Simulation summary

Within MS1, GaHg2AuS4 in I-42m is found to have a formation enthalpy of -0.21 eV per atom.
Ba3NP in P63/mmc was studied in HSE06, where its formation enthalpy equals -0.77 eV per atom.
Within HSE06, Zn2FeY3 in P4/mmm (remark: doubtful: the cell isn't fully relaxed) is found to have a formation enthalpy of -0.23 eV per atom.
Within PET-OMat-S (machine-learned potential), MgAl2Se4 in I-4 is found to have a formation enthalpy of -0.99 eV per atom.
HgMgLi2N2 in R3m was studied in optB88-vdW, where its formation enthalpy equals -0.52 eV per atom.
Within HSE06, Ga3AlP2N2 in I4/mmm is found to have a formation enthalpy of 0.27 eV per atom.
AlZnTa2 in I4/mmm was studied in HSE06, where its formation enthalpy equals -0.14 eV per atom.
MgAl2Si2 in P-3m1 was studied in HSE06, where its formation enthalpy equals -0.02 eV per atom.
MoZrS4 in Cm was studied in vdW-DF3-opt1, where its formation enthalpy equals -1.20 eV per atom.
Within HSE06+D3(BJ), Hf2TeSe3 in Cm (remark: doubtful: it includes the strain energy of another functional's geometry) is found to have a formation enthalpy of -1.37 eV per atom.
Within HSE06, Ga2Sr3O6 in I4/mmm is found to have a formation enthalpy of -2.47 eV per atom.
Sr3GeO in Imma was studied in HSE06, where its formation enthalpy equals -1.46 eV per atom.